## KAgS (space group P4/nmm, no. 129), (001) surface plane
HSE06, as a correction to r2SCAN+rVV10 results
ionisation potential at the HSE06 level: 2.61 eV
depth of the HSE06 conduction band edge below the vacuum level at the most stable surface: 0.86 eV

## Ca3MoO6 (space group R-3), (11-20) surface
HSE06, as a correction to r2SCAN+rVV10 results
remark: from the mean of two faces 0.7 eV apart; about 0.6 eV less on a face of like energy
ionisation potential at the HSE06 level: 6.18 eV
EA (HSE06): 2.14 eV

## Ga2SiO5 (space group Pnnm, no. 58), (110) surface plane, against: GaAs
HSE06, as a correction to r2SCAN+rVV10 results
ionisation potential at the HSE06 level: 10.10 eV
EA (HSE06): 4.95 eV

## WTeO6 (space group R-3, no. 148), (02-21) surface plane
HSE06, as a correction to r2SCAN+rVV10 results
remark: about 1.3 eV less on a face of like energy
ionisation potential at the HSE06 level: 9.35 eV
depth of the HSE06 conduction band edge below the vacuum level at the most stable surface: 5.87 eV

## K3DySc2O6 (space group P63/mcm), (10-10) surface
HSE06, as a correction to r2SCAN results
remark: 4f levels left out
ionisation potential at the HSE06 level: 4.08 eV
EA (HSE06): -1.42 eV

## PbF3 (space group P2_1/m, no. 11), (010) surface plane
HSE06, as a correction to r2SCAN+rVV10 results
ionisation potential at the HSE06 level: 9.40 eV
depth of the HSE06 conduction band edge below the vacuum level at the most stable surface: 6.02 eV

## PbS (space group Cmcm), (010) surface
HSE06, as a correction to r2SCAN+rVV10 results
ionisation potential at the HSE06 level: 4.45 eV
depth of the HSE06 conduction band edge below the vacuum level at the most stable surface: 2.93 eV
observed: PbS (Fm-3m): ionisation energy 5 eV (photoemission threshold), electron affinity 4.6 eV (300 K)

## NaPtAsS2 (space group P2_1, no. 4), (001) surface plane, against: InP
HSE06, as a correction to r2SCAN+rVV10 results
ionisation potential at the HSE06 level: 4.89 eV
EA (HSE06): 2.32 eV

## LiCuAl2Se4 (space group Pc, no. 7), (010) surface plane
HSE06, as a correction to r2SCAN+rVV10 results
ionisation potential at the HSE06 level: 6.39 eV
EA (HSE06): 3.29 eV

## NaLiTiCl6 (space group R-3, no. 148), (0001) surface plane
HSE06, with the vacuum from r2SCAN+rVV10 results
ionisation potential at the HSE06 level: 8.83 eV
depth of the HSE06 conduction band edge below the vacuum level at the most stable surface: 5.12 eV

## Mg2ScO2(BO3) (space group Pbam), (201) surface
HSE06, as a correction to r2SCAN results
ionisation potential at the HSE06 level: 7.07 eV
EA (HSE06): 0.47 eV

## SiC (space group R3m, no. 160), (11-20) surface plane
HSE06, as a correction to r2SCAN+rVV10 results
ionisation potential at the HSE06 level: 6.28 eV
EA (HSE06): 3.41 eV
observed: SiC (6H, P63mc): electron affinity 3.8 eV; SiC (cubic, F-43m): ionisation energy 7 eV (photoemission threshold)